Computed values

According to PBEsol, the (10-10) face of Mg-Y compound Mg<sub>5</sub>Y (No. 155) (film thickness 8.0 Å) has a surface energy of 0.9 J m-2.